First-principles data

CdLuAsS [R3m, #160]; r2SCAN meta-GGA; lowest optical phonon at the zone centre (negative if imaginary) 33.28 cm⁻¹
AlRhF6 [R-3, #148]; r2SCAN meta-GGA; lowest optical phonon at the zone centre (negative if imaginary) 170.8 cm⁻¹; mean electronic relative permittivity 2.688; long-wavelength refractive index (mean over directions) 1.639; birefringence (extraordinary less ordinary index) 0.036
CsRbLi2Se2 [P4mm, #99]; r²SCAN+D3(BJ)-ATM; lowest optical phonon at the zone centre (negative if imaginary) 61.66 cm⁻¹; mean electronic relative permittivity 3.938; long-wavelength refractive index (mean over directions) 1.985; birefringence (extraordinary less ordinary index) -0.050
Tl2PdCl3Br [Amm2, #38], uniaxial strain ε = +0.8% along [001]; DFT (PBEsol); lowest optical phonon at the zone centre (negative if imaginary) 33.01 cm⁻¹; mean electronic relative permittivity 4.281; long-wavelength refractive index (mean over directions) 2.069
Mg4ZrAg [P4/mmm, #123]; r2SCAN meta-GGA; lowest optical phonon at the zone centre (negative if imaginary) 74.64 cm⁻¹
R-phase bismuth ferrite; r2SCAN meta-GGA; lowest optical phonon at the zone centre (negative if imaginary) 81.48 cm⁻¹
lanthanum fluorosulfide [R-3m, #166]; DFT (PBEsol); lowest optical phonon at the zone centre (negative if imaginary) 34.79 cm⁻¹; mean lattice thermal conductivity at 300 K 4.334 W/(m K); lattice thermal conductivity across the c axis at 300 K 4.747 W/(m K); lattice thermal conductivity along the c axis at 300 K 3.508 W/(m K); mean lattice thermal conductivity at 300 K with a single isotope of each element 4.338 W/(m K)
Mg2ScCu [P4mm, #99]; PET-OMat-S (machine-learned potential); lowest optical phonon at the zone centre (negative if imaginary) 140.9 cm⁻¹
KSe [P-6m2]; r2SCAN meta-GGA; lowest optical phonon at the zone centre (negative if imaginary) 69.68 cm⁻¹; mean lattice thermal conductivity at 300 K 0.784 W/(m K); lattice thermal conductivity across the c axis at 300 K 0.878 W/(m K); lattice thermal conductivity along the c axis at 300 K 0.594 W/(m K); mean lattice thermal conductivity at 300 K with a single isotope of each element 0.786 W/(m K)
Ag2InAlS2Se2 [C2, #5]; HSE06 hybrid DFT; lowest optical phonon at the zone centre (negative if imaginary) 30.54 cm⁻¹
Ga3Al2P4Sb [R3m, #160]; DFT (PBEsol); lowest optical phonon at the zone centre (negative if imaginary) 40.01 cm⁻¹
AuCuGa2Te4 [I-42m, #121]; WC; lowest optical phonon at the zone centre (negative if imaginary) 35.80 cm⁻¹